When the band of the antisymmetric As-H stretch of AsH2 bonded to Ge (one mode per cell) at the reacting site after the step AsH3(g) → AsH2* + H* (at the two atoms of one dimer (bare Ge and bare Ge)) on (001) face of silicon (2×1 structure, rest of the surface covered with H) (simulation cell of 2.4 nm²) is calculated with DFT (PBEsol) (remark: not checked against measurements; the product may have lower forms; rough, from few k-points), the absolute IR intensity A per cell (E ∥ surface, both directions summed) is 47 km/mol. We ran DFT (PBEsol) on the band of the bend of OH bonded to two Hf (the highest in wavenumber of 3 such; 3 modes per cell) at the reacting site before the step O-H* + HfCl4 → O-HfCl3* + HCl on hydroxylated monoclinic HfO₂(001) slab carrying 7.6 bridging OH groups per square nanometer (simulation cell of 1.1 nm²) (remark: not checked against measurements) and found that its I_IR per cell (E ⊥ surface) is 2.1 km/mol. We ran r2SCAN+rVV10 on the band of the Si-O stretch of OH bonded to Si (mixed with the motion of the slab's own bonds; one mode per cell) at the reacting site after the step Mo(CO)6 → Mo(CO)5* + CO on (101) surface of α-cristobalite SiO₂ with 4.9 Q³ silanols/nm² (simulation cell of 1.6 nm²) (remark: not checked against measurements; the product may have lower forms) and found that its I_IR per cell (E ⊥ surface) is 54 km/mol. We ran DFT (PBEsol) on the band of the O-H stretch of hydrogen-bonded OH bonded to two Al (one mode per cell) at the reacting site before the step O-H* + SiMe3(NMe2) → O-SiMe3* + HNMe2 on hydroxylated α-Al2O3(0001), with 15.3 bridging OH per nm² (1.4 nm² cell) (remark: not checked against measurements; rough, from few k-points) and found that its absolute IR intensity A per cell (E ∥ surface, both directions summed) is 700 km/mol.